DFT results

r²SCAN on r²SCAN+rVV10 geometries run on adsorbate-free Ir (111) facet, surface Ir atom (bonded to 9 Ir, and to Ru of the adsorbate; 0.1 Å above the adsorbate-free surface's top heavy atom) beside the adsorbed product of the step RuO4 → RuO3* + O*, 0.98 nm⁻² coverage (remark: the product may have lower forms) finished: Bader atomic charge q(Ir) in the electronic ground state = -0.11 e, atoms-in-molecules (AIM) charge on Ir with the core vacancy present and its charge counted = -0.28 e
DFT (r2SCAN) run on TaC (Fm3̄m), vacancy-mediated Ir diffusion, substituting for Ta, as a complex with a vacant Ta site finished: Bader atomic charge of iridium in the transition-state configuration = 0.19 e, magnetic moment of Ir at the transition state = 0 μ_B, relaxation volume at the saddle point = 6.1 Å3, shortest Ir–C separation in the transition-state geometry = 1.99 angstrom
DFT (r2SCAN) run on an extra Ir atom in amorphous ZrO2, charge 0, mean over cells (remark: a learned potential made the glass) finished: Bader charge of Ir at the transition state of migration = 0.09 e, total magnetisation at the diffusion saddle point = 1 μ_B, closest-atom distance from Ir in the transition-state configuration for migration = 1.98 angstrom, strain energy of the glass at the transition state of migration = 2.23 eV
DFT (r2SCAN) run on NbSi2 (P6222), Ir migration by the vacancy mechanism, on Nb's site, paired with a vacancy of Nb finished: QTAIM charge of Ir in the ground-state configuration = -1.26 e, magnetic moment of the iridium atom in the minimum-energy configuration = 0 μ_B, ground-state relaxation volume = -10.3 Å3, shortest Ir–Si interatomic distance in the most stable configuration = 2.55 angstrom, shortest Ir–Nb interatomic distance in the most stable configuration = 3.20 angstrom
DFT (r2SCAN) run on ZrC (Fm-3m), Ir on C's site finished: q_Bader(Ir) = -1.65 e, μ(Ir) = 0 μ_B, trace of the relaxation volume tensor = 16.4 Å3, d_min(Ir-Zr) = 2.53 angstrom